First-principles data

At the MS2 level, Ag4AsF [R-3m] shows a density of states within about 0.2 eV of the Fermi energy of 0.176 states/eV per atom.

At the MS2 level, ordered In0.75Ga0.25 [Fm-3m] (remark: doubtful: the k-mesh, or the interpolation on it, may be too coarse) shows a density of states within about 0.2 eV of the Fermi energy of 0.466 states/eV per atom and an avg. Fermi velocity vF of 9.473 10⁵ m/s.

According to vdW-DF-cx, Si4CGe3 [Amm2] has a density of states within about 0.2 eV of the Fermi energy of 0.128 states/eV per atom.

According to PW91, AuCu3Ge4 [P2/m] (at the lattice parameters of AuCu3Sn4) has a density of states within about 0.2 eV of the Fermi energy of 0.419 states/eV per atom.